Calculated properties

At the LAK + Landauer transport level, Cl at the Σ3 (110) twist grain boundary in bcc Mo (substituting for Mo, 4.75 solute atoms per nm²) (remark: the same calculation in r2SCAN missed its lab check on pure metals' clean boundaries; may not be converged) shows an impurity-induced excess boundary resistance (resistance × area) of 0.413 fΩ m², an area-normalized resistance of 1.20 fΩ m², a mean reflection coefficient for electrons of 57.3 % and a Landauer conductance divided by cross-sectional area of 0.4752 ×10¹⁵ S/m².